compound  symmetry  system  functional  remark  ionization energy [eV]
Mo₂SSe₂Te  -  oxygen dopant on a sulfur site (O_S) in a sheet, substituted fraction x = 1/6  r2SCAN  doubtful  5.55
Rb₅H₃Cl₂  C2/m  (100) slab, slab thickness = 12.5 Å  optB88-vdW  -  3.43
CdSiN₂  I4̄2d  (110) slab, slab thickness = 16.9 Å  HSE06  -  6.21
NaAcPb2S4  I4/mmm  (100) surface, 8.9 Å film  BEEF-vdW  -  4.65
lanthanum diselenide  P2₁/c  (001) slab, slab thickness = 16.8 Å  HSE06  -  5.13
potassium thallium gold telluride KTlAu₂Te₂  P3̄m1  (112̄0) slab, slab thickness = 4.7 Å  r2SCAN  -  4.09
InAlSe2  Cc  (010) surface, 8.7 Å film  BEEF-vdW  -  5.46
barium magnesium fluoride Ba₂MgF₆  I4/mmm  (100) slab, slab thickness = 8.0 Å  HSE06  -  8.74